{"compound": "V_O near the orthorhombic Hf₀.₅Zr₀.₅O₂(100)/amorphous Al₂O₃ interface", "system": "distance to interface 1 = 2.3 Å, in a-Al₂O₃, Al coordination number 3", "method": "TASK", "remark": "one site in one model; a metastable level in HSE06; a lower structure may be missing; the same calculation in HSE06 missed its lab check", "defect charge transition energy (+2/+1) above the valence band edge of orthorhombic Hf₀.₅Zr₀.₅O₂ [eV]": 4.11}